First-principles data

compound, method, remark, "formation energy (against CH4(g), NH3(g), SiH4(g) and H2(g)) [eV]"
SiH2N(CH3)2* on Si-terminated t-WSi2(112), RPBE//rev-vdW-DF2, the same calculation in rev-vdW-DF2 missed its lab check, 1.30